First-principles data

## monoclinic Mo1 Nb1 Re1 S6 (No. 8), ultrathin sheet, 2 layers thick
r2SCAN+D3(BJ) results
electron band mass: 0.68 m_e

## monoclinic Cd1 Cl4 Mn1 (No. 10)
rev-vdW-DF2 results
remark: doubtful
electron band mass: 1.47 m_e

## monoclinic Al1 In1 O3 (No. 12)
DFT (PBEsol) results
electron band mass: 0.29 m_e

## monoclinic As1 P1 Si1 Zn1 (No. 9)
GLLB-SC results
electron band mass: 0.37 m_e

## Sb4SSe3Te2 (Cm)
r2SCAN+D3(BJ) results
remark: doubtful
electron band mass: 0.78 m_e

## orthorhombic Cl4 Hf1 N4 Ti3 (No. 35)
PBE+D3(BJ) results
remark: doubtful
electron band mass: 0.44 m_e

## orthorhombic Al2 As2 Ga3 P3 (No. 44)
DFT (PBEsol) results
remark: doubtful
electron band mass: 0.42 m_e

## rhombohedral Br3 Cs1 F3 In2 Rb1 (No. 160)
DFT-LDA results
electron band mass: 0.65 m_e

## Sr3SnHfTiO9 (Amm2)
DFT (PBEsol) results
remark: doubtful
electron band mass: 1.89 m_e

## orthorhombic Nb1 O5 V1 (No. 31)
DFT (PBE) results
electron band mass: 1.73 m_e

## monoclinic Hf1 S1 Se1 (No. 12), ultrathin sheet, layer number N = 1
r2SCAN+D3(BJ) results
electron band mass: 0.36 m_e

## P-AuBr, ultrathin sheet, 2 layers thick
DFT-LDA results
electron band mass: 0.95 m_e

## monoclinic Al1 Ga2 Li3 S6 (No. 12)
PBE+D3(BJ) results
remark: doubtful
electron band mass: 0.50 m_e

## monoclinic Br3 In1 (No. 12), ultrathin sheet, 2 layers thick
DFT-LDA results
electron band mass: 0.52 m_e

## SnSSe (C2/m)
PBE+D3(BJ) results
remark: doubtful
electron band mass: 0.32 m_e

## monoclinic Al4 As2 Ga3 In1 P6 (No. 8)
mBJ results
electron band mass: 0.25 m_e

## monoclinic B2 Ga3 In3 N8 (No. 8)
r2SCAN+rVV10 results
electron band mass: 0.15 m_e

## monoclinic F3 K1 Rb2 (No. 15)
DFT-LDA results
electron band mass: 0.48 m_e

## Mg6ZnCdS8 (P-1)
DFT (PBEsol) results
remark: doubtful: it relaxed to a cell whose proportions differ from the given one's by over 8%
electron band mass: 0.33 m_e

## In2AlGaS6 (R3)
PBE+D3 results
electron band mass: 0.10 m_e

## SnGeSi2O8 (P1)
DFT (PBE) results
electron band mass: 0.60 m_e

## Ge2SSe (P21/m)
DFT-LDA results
electron band mass: 0.24 m_e

## tetragonal Bi2 Ca4 O1 (No. 139)
rSCAN results
electron band mass: 0.23 m_e

## α-PtO2 (No. 164), ultrathin sheet, layer number N = 1
rev-vdW-DF2 results
electron band mass: 1.42 m_e